First-principles data

- Ba2NiF6(10-10) surface (space group P-3m1), slab thickness = 9.9 Å: HSE06 hybrid DFT magnetic moment per atom 0.22 Bohr magnetons per atom
- RuCoNi2(11-20) surface (space group P-6m2), slab thickness = 6.4 Å: BEEF-vdW magnetic moment per atom 0.81 Bohr magnetons per atom
- CrWN2 (space group R3m): HISS (remark: not the ground state) magnetic moment per atom 0.87 Bohr magnetons per atom
- HfVO4(001) surface (space group Pmmm), slab thickness = 10.0 Å: GGA-PBEsol magnetic moment per atom 0.17 Bohr magnetons per atom
- MnRh2Ga (space group Fm-3m): r2SCAN meta-GGA magnetic moment per atom 1.09 Bohr magnetons per atom
- LaNdAl2O2Se4 (space group Cm): revM11 magnetic moment per atom 0.30 Bohr magnetons per atom
- CaFeNiAs2(100) surface (space group I-4m2), slab thickness = 4.0 Å: WC (remark: not the ground state) magnetic moment per atom 0.46 Bohr magnetons per atom
- EuPdGe3 (space group I4mm), (100) surface, 4.4 Å film: HSE06 hybrid DFT magnetic moment per atom 1.49 Bohr magnetons per atom